{"formula": "GaMe3 adsorbed on β-Si3N4(0001) with 6.0 Cl and 6.0 NH per nm²", "case": "associative (non-dissociative) adsorption at 0.67 nm⁻²", "xc": "RPBE-D3//r2SCAN+rVV10", "remark": "not checked against measurements; at best metastable, as a reacted form is lower in r2SCAN+rVV10", "adsorption energy, defined as E(adsorbate/surface) − E(surface) − E(free adsorbate) [eV]": -0.39}
{"formula": "Ru(0001) with no preadsorbed species", "case": "band of the bend of CH bonded to two C and Ru (the 2nd highest in wavenumber of 6 such; one mode per cell) at the reacting site after the step RuCp2 → C10H9Ru* + H* (RuCp2 dissociates at a C-H bond of a ring), cell area 1.0 nm²", "xc": "r2SCAN+rVV10", "remark": "such values missed their lab check in r2SCAN+rVV10; the product may have lower forms", "harmonic vibrational wavenumber ν̃ [cm^-1]": 1270, "harmonic wavenumber with deuterium substituted for hydrogen [cm^-1]": 996}
{"formula": "Al2O3 (amorphous, surface OH: 7.2 nm⁻²)", "case": "band of the O-H stretch of hydrogen-bonded OH bonded to two Al (the lower in wavenumber of 2 such; one mode per cell), cell area 1.1 nm²", "xc": "r2SCAN+rVV10", "remark": "one small patch, and a learned potential made the glass", "average bond length for the stretching mode [Å]": 0.981, "interatomic force constant along the bond axis, from the Cartesian Hessian [eV/Å²]": 40.9, "H···O hydrogen bond distance [Å]": 1.88}
{"formula": "MgZnO2 (Pmc21) with 6.25% of the Mg sites occupied by W (1.3×10²¹ cm⁻³)", "case": "ordered alloy, periodic neutral dopants, undoped r2SCAN lattice parameters, site sym. m, w/o SOC", "xc": "TASK on r2SCAN geometries", "remark": "not checked against measurements; another form is close in energy, and other methods may prefer it", "calculated mean position of the second-lowest majority-spin W d level in the band gap above the VBM [eV]": 2.89, "calculated bottom of the second-lowest majority-spin W d level in the gap (above the valence band edge) [eV]": 2.89, "calculated top of the second-lowest majority-spin W d level in the gap (above the valence band edge) [eV]": 2.90, "filling of the second-lowest majority-spin W d level in the gap [%]": 100, "share on W of the second-lowest majority-spin W d level in the gap [%]": 70}
{"formula": "Ni2Si", "sg": "Pnma", "case": "interstitial He (He_i), ground-state configuration, He in 2-fold Ni coordination, matrix Ni forced out of lattice positions", "xc": "DFT-r2SCAN", "remark": "rough, from a coarse k-mesh", "relaxation volume [Å^3]": 10.6}
{"formula": "the reaction RhF6* → RhF5* + F* on Rh(111) precovered with 9.9 H per nm²", "case": "1.01 nm² cell", "xc": "optB88-vdW//rev-vdW-DF2", "remark": "the same calculation in rev-vdW-DF2 missed its lab check on clean surfaces' barriers", "activation barrier relative to the adsorbed reactant [eV]": 0.65}
{"formula": "first-order saddle point on the gas-phase protolysis pathway from SiH2Cl2 + H2 to SiH3Cl + HCl", "case": "along the singlet reaction coordinate", "xc": "ωB97X-D3(BJ)", "absolute value of the imaginary frequency [cm^-1]": 819, "Si···H separation in the additional bonding contact between the reactants [Å]": 1.78, "Si-H Mayer bond order (extra bond between the reactants)": 0.22, "Hirshfeld group charge Q of the atoms originating from the first reactant [e]": -0.12}
{"formula": "SiO2 on (1-100) GaN", "case": "Si atom (bonded to 3 O at 1.59 to 1.85 Å and 1 Ga at 2.51 Å; 1.8 Å from the defect's centre; 0.9 Å into the amorphous SiO2 from the interface) at an N vacancy (charge +1; 0.6 Å into the GaN from the interface) in a stack", "xc": "HSE06 ΔSCF", "remark": "atoms' shifts narrowly missed their lab check; one small model of the interface; atoms move off their sites; the frozen core made Si's shifts 12% too large in test molecules", "change in the same atom's Si 2p binding energy on introducing the defect [eV]": 0.81}